First-principles data

* InGaZnO4 in the amorphous phase, O atom (bonded to 2 In, 1 Ga and 1 Zn; 3.21 Å from the defect) at interstitial H (charge -1; as a hydroxyl; nearest metals Ga at 2.4 Å, Ga at 2.5 Å, Ga at 2.7 Å, In at 2.8 Å and Ga at 2.9 Å): r²SCAN (remark: such values missed their lab check; a learned potential made the glass; it may ionize in a larger cell; metals trap two of the electrons, and in HSE06 such forms are almost never as stable as charge +1; the sign means little, as η is near 1) oxygen-17 quadrupolar coupling C_Q 2.08 MHz, asymmetry parameter η of the electric field gradient tensor 0.92